Formula  Symmetry  System  Functional  Result  measured
InF3  Pm-3m  -  DFT (PBEsol)  shear modulus (Hill average) 35.14 GPa; Young's modulus (Hill average) 93.41 GPa; elastic constant C11 228.9 GPa; elastic constant C12 22.31 GPa; elastic constant C44 13.58 GPa  -
CuGaCd  Pmmm  -2.25% (001) biaxial strain, out-of-plane dimension fixed  WC  density of states within about 0.2 eV of the Fermi level 0.293 states/eV per atom; mean Fermi velocity 10.89 10⁵ m/s  -
CrNbN2  R-3m  -  DFT (PBEsol)  volume 9.4 Å³/atom  -
Ca2SiO4  P-3m1  -  MACE-MPA-0 (machine-learned potential)  formation energy -3.09 eV/atom  Ca2SiO4 (β, P21/c): formation enthalpy -2310 kJ/mol (298 K)
HfSnSe2Te2  P2/m  -  rVV10  mean distance from the Sn site to its 6 nearest neighbours 2.959 Å  -
Lu4IrAuAg2  R-3m  -1.2% strain applied along the [0001] axis  DFT (PBEsol)  density of states within about 0.2 eV of the Fermi level 0.560 states/eV per atom; energy relative to the unstrained cell 1.245 meV/atom; uniaxial stress, positive in tension -1.710 GPa  -
NiO  P42/mmc  +2% uniaxial strain along [100]  SevenNet-l3i5 (machine-learned potential)  energy relative to the unstrained cell 1.877 meV/atom; uniaxial stress, positive in tension 2.727 GPa  -
Cu12Sn3Sb  Pmm2  -  PET-OMat-S (machine-learned potential)  volume 14.6 Å³/atom  -